Calculated properties

compound  space group  method  median optical transition energy E_med [eV]
trigonal HgMg7S6Se2  P3m1  r2SCAN  7.052